First-principles data

## BeCd$_2$SeTe$_2$ (Imm2), (010) surface plane, 8.5 Å slab
PBEsol results
E$_{vac}$ − E$_{CBM}$: 3.77 eV

## Hg$_3$S$_2$Se (Cc), (010) surface plane, 6.3 Å slab
HISS results
E$_{vac}$ − E$_{CBM}$: 4.34 eV

## InSbGeTe4, sheet
PBEsol results
remark: doubtful
E$_{vac}$ − E$_{CBM}$: 4.41 eV

## Se$_2$Si (P$\bar{4}$m2), 2D form, 3 monolayers
SCAN+rVV10 results
E$_{vac}$ − E$_{CBM}$: 3.73 eV

## Hf$_2$S$_4$Se$_2$Ti (C2/m), 2D form, 2 monolayers
HSE12s results
E$_{vac}$ − E$_{CBM}$: 5.26 eV

## GeSiSn (Imma), (010) surface plane, H-terminated 8.4 Å slab
LDA results
E$_{vac}$ − E$_{CBM}$: 3.73 eV

## BrClZr (R3m), 2D form, 4 monolayers
N12-SX results
remark: doubtful
E$_{vac}$ − E$_{CBM}$: 3.90 eV

## CdMgSSe (Pmc2$_1$), (010) surface plane, 21.5 Å slab
HISS results
E$_{vac}$ − E$_{CBM}$: 3.95 eV

## Cu2CdGeS3Te (Cm), (010) surface, 15.8 Å film
HISS+SOC results
E$_{vac}$ − E$_{CBM}$: 4.14 eV

## trirutile-type Bi$_2$MgO$_6$, (001) surface plane, 19.6 Å slab
HSE06 results
E$_{vac}$ − E$_{CBM}$: 6.24 eV

## As$_2$CaSrZn (Cmc2$_1$), (110) surface plane, 8.2 Å slab
vdW-DF3-opt2 results
E$_{vac}$ − E$_{CBM}$: 2.59 eV

## InLi$_2$SbSe$_4$ (I$\bar{4}$m2), (100) surface plane, 11.1 Å slab
LDA results
E$_{vac}$ − E$_{CBM}$: 4.86 eV

## Ga3AlN2As2 (Cm), (010) surface, 7.1 Å film
HSE06 results
E$_{vac}$ − E$_{CBM}$: 3.88 eV

## AuCsSe$_3$ (C2/c), (010) surface plane, 13.1 Å slab
r²SCAN results
E$_{vac}$ − E$_{CBM}$: 3.76 eV

## AcOPZn (P4/nmm), (100) surface plane, 10.2 Å slab
HISS results
E$_{vac}$ − E$_{CBM}$: 2.40 eV

## CdHg2S2Se (Cmc21), (010) surface, 7.3 Å film
PBEsol results
E$_{vac}$ − E$_{CBM}$: 4.69 eV

## CuFrO$_2$ (Cmcm), (100) surface plane, 8.2 Å slab
r²SCAN+D4 results
E$_{vac}$ − E$_{CBM}$: 2.83 eV

## PtS$_6$SnZr (Cm), 2D form, 2 monolayers
r²SCAN+rVV10 results
E$_{vac}$ − E$_{CBM}$: 5.22 eV

## CsLaTe$_2$ (R3m), (11$\bar{2}$0) surface plane, 4.7 Å slab
SG4 results
E$_{vac}$ − E$_{CBM}$: 2.37 eV

## Sr4CaO5 (I4/m), (001) surface, 7.6 Å film
r²SCAN+D3(BJ) results
E$_{vac}$ − E$_{CBM}$: 0.86 eV

## I$_3$InMn (C2/m), (110) surface plane, 8.5 Å slab
HSE06 results
remark: not the ground state
E$_{vac}$ − E$_{CBM}$: 3.47 eV

## LaO$_6$PtSb (P312), (11$\bar{2}$0) surface plane, 10.5 Å slab
r²SCAN results
E$_{vac}$ − E$_{CBM}$: 5.09 eV

## SnGeO3 (P21/c), sheet, 2 layers
vdW-DF3-opt2 results
E$_{vac}$ − E$_{CBM}$: 4.02 eV

## O$_4$TiV (P2$_1$/m), (010) surface plane, 7.3 Å slab
r²SCAN results
E$_{vac}$ − E$_{CBM}$: 4.80 eV